DFT results

orthorhombic Cu1 Pd1 Pt1 Sc1 (Pmmm) / PET-OMat-S (machine-learned potential) (remark: without LO-TO splitting) / highest-frequency Γ mode without LO–TO splitting: 228 cm⁻¹
orthorhombic Co1 Ir1 Rh1 V1 (Pmmm) / PBEsol (remark: without LO-TO splitting) / highest-frequency Γ mode without LO–TO splitting: 248 cm⁻¹
hexagonal Co7 Zr1 (P$\bar{6}$m2) / MACE-MPA-0 (machine-learned potential) (remark: without LO-TO splitting) / highest-frequency Γ mode without LO–TO splitting: 256 cm⁻¹
monoclinic C$_3$H$_9$Br$_2$IS (C2/c), pressurized to 2 GPa / PBEsol (remark: without LO-TO splitting) / highest-frequency Γ mode without LO–TO splitting: 3095 cm⁻¹
tetragonal Ga2 Ge1 S4 (I$\bar{4}$m2) / PET-OMAD-S (machine-learned potential) (remark: without LO-TO splitting) / highest-frequency Γ mode without LO–TO splitting: 346 cm⁻¹
K2GeBr4 (I4/mmm) / PET-MAD-S 1.6 (machine-learned potential) (remark: without LO-TO splitting) / highest-frequency Γ mode without LO–TO splitting: 131 cm⁻¹
trigonal Al4 As3 In2 Sb3 (P3m1) / PET-OMat-S (machine-learned potential) (remark: without LO-TO splitting) / highest-frequency Γ mode without LO–TO splitting: 332 cm⁻¹
tetragonal Fe4 Ga3 Ge1 (P4/mmm) / PET-OMat-S (machine-learned potential) (remark: without LO-TO splitting) / highest-frequency Γ mode without LO–TO splitting: 249 cm⁻¹
monoclinic Ag1 Ca2 Lu1 Te4 (P2/m) / PBEsol (remark: without LO-TO splitting) / highest-frequency Γ mode without LO–TO splitting: 209 cm⁻¹
triclinic As2 Ru2 Se1 Te1 (P$\bar{1}$) / PET-OMat-S (machine-learned potential) (remark: without LO-TO splitting) / highest-frequency Γ mode without LO–TO splitting: 301 cm⁻¹
Ag4Ba2SrCaBi4 (C2/m) / PBEsol (remark: without LO-TO splitting) / highest-frequency Γ mode without LO–TO splitting: 157 cm⁻¹
rhombohedral Al4 Co2 Ni1 (R$\bar{3}$m) / PBEsol (remark: without LO-TO splitting) / highest-frequency Γ mode without LO–TO splitting: 384 cm⁻¹
cubic Be6 Cd1 Hg1 Se8 (F$\bar{4}$3m) / MACE-MPA-0 (machine-learned potential) (remark: without LO-TO splitting) / highest-frequency Γ mode without LO–TO splitting: 487 cm⁻¹
NbV2P (Cmcm) / PET-OMat-S (machine-learned potential) (remark: without LO-TO splitting) / highest-frequency Γ mode without LO–TO splitting: 453 cm⁻¹
monoclinic Ag2 Cu1 Sn4 (C2/m) / PBEsol (remark: without LO-TO splitting) / highest-frequency Γ mode without LO–TO splitting: 174 cm⁻¹
orthorhombic Ir5 Ni1 (Amm2) / MACE-MPA-0 (machine-learned potential) (remark: without LO-TO splitting) / highest-frequency Γ mode without LO–TO splitting: 192 cm⁻¹